First-principles data

Compound; System; Functional; Remark; Result
CO(ads) on Si-terminated MoSi2(112), tetragonal phase; -; detailed balance with unit sticking on optB88-vdW//rev-vdW-DF2; the same calculation in rev-vdW-DF2 missed its lab check on binding energies; "desorption rate constant at 200 °C, log10(k/s⁻¹) 8.8; desorption rate constant at 300 °C, log10(k/s⁻¹) 10.0; desorption rate constant at 400 °C, log10(k/s⁻¹) 10.8"
gas-phase dissociative electron attachment e⁻ + GeH3(iPr) → GeH3⁻ + iPr; -; ωB97M-V//ωB97X-D3(BJ); not checked against measurements; thermochemical threshold Eth(0 K) 1.36 eV
cross-layer O_SeV_Se complex in suspended monolayer 2H-MoSe2; -; HSE06; such sites, shapes and spins missed their lab check; "total magnetic moment (spin only) in charge state +1 1 μ_B; nearest-neighbor distance of the O atom (to Mo) in the +1 charge state 1.99 angstrom; net atomic charge of O from Bader analysis, charge state +1 -1.16 e; total magnetic moment (spin only) in charge state 0 0.0 μ_B; nearest-neighbor distance of the O atom (to Mo) in the 0 charge state 2.02 angstrom; net atomic charge of O from Bader analysis, charge state 0 -1.10 e"
[GaCl3(H2O)] + Cl⁻ = [GaCl4]⁻ + H2O in water; -; LC-ωPBE-D3(BJ)/SMD//B3LYP-D4 with no outer waters; "the same calculation in ωB97M-V/SMD missed its lab check; the method's mean absolute error on like measurements is 8.8 log units"; log10 of the stability constant at 25 °C 13.2
a-GaZnO (Ga:Zn = 1:1); "Ga atom (bonded to 4 O; 2.25 Å from the defect) at interstitial H (charge -1; as H on metal; nearest metals Zn at 1.6 Å, Zn at 1.9 Å, Ga at 2.2 Å, Ga at 3.0 Å and Ga at 3.1 Å)"; r2SCAN; "not checked against measurements; a learned potential made the glass; usually not the lowest form at this charge; without the cell's charged background, about 0.2 eV higher per unit of positive charge; with the core hole its sign may differ"; "Ga 1s binding energy shift in the initial-state approximation, relative to the Ga mean in the pristine film -0.08 eV; initial-state ΔBE(Ga 1s) vs. the same atom without the defect -0.01 eV"
2×1 reconstruction of Si(100) with one NH2 and one H coadsorbed on each dimer and NH2 at the same end of every dimer in a row; butanethiol adsorbed, 1.18 nm² cell, gas at 10 Pa; transition-state theory on HSE06-D3(BJ)//r2SCAN+rVV10; not checked against measurements; log10 of the equilibrium site occupancy (fraction of sites) by the intact molecule at 250 °C, neglecting reactions -7.3
H2S adsorbed on bare α-Al2O3(0001); coverage 0.73 per nm², intact; rev-vdW-DF2//r2SCAN+rVV10; "not checked against measurements; at best metastable, as a reacted form is lower in r2SCAN+rVV10"; adsorption energy E_ads (negative = exothermic) -0.93 eV
NH3* → NH2* + H* on Ru(0001) precovered with 11.8 O/nm²; 1.02 nm² cell; harmonic transition-state theory on optB88-vdW//rev-vdW-DF2; "the same calculation in rev-vdW-DF2 missed its lab check on clean surfaces' barriers; any barrier to entering the layer is left out"; log10 of the reactive sticking coefficient at 300 °C, neglecting site blocking by the layer -4.6